Simulation summary

Pt₂Si in P31m, Cr_{Si} center (site 1 of 2), substitution level 1/9 / MS-B86bl / substitution energy 2.53 eV
NpOs₂Si₂ in I4/mmm / DFT (LDA) / density of states within about 0.4 eV of the Fermi level 1.693 states/eV per atom / spin polarisation near the Fermi level 66.68 % / largest spin moment on one atom 3.222 μB
Zn₃S₂Te in P3m1, I_{Te} center, substitution level 1/4 / hybrid DFT (HSE06) / calculated widest gap near the Fermi level 1.541 eV / calculated gap between filled and empty levels 0.000 eV
Y₂RuFe₃ in P6₃/mmc / PET-OMat-S (machine-learned potential) / bulk modulus 66 GPa
Y₂Te₃(100) surface in Fddd, 8.6-Å-thick slab / DFT (r2SCAN) / ionization potential 5.20 eV
Ti₃Ni(001) surface in Cmcm, 8.2-Å-thick slab / DFT (r2SCAN) / surface energy 2.16 J/m2
Na₂ZnPH(100) surface in P2₁/m, 12.0-Å-thick slab / PET-OMat-S (machine-learned potential) / surface energy 0.23 J/m2
PtPd2Te3Se3 in P3m1, (11-20) surface, 7.8 Å film / BEEF-vdW (remark: doubtful: it includes the strain energy of another functional's geometry) / surface energy 0.65 J/m2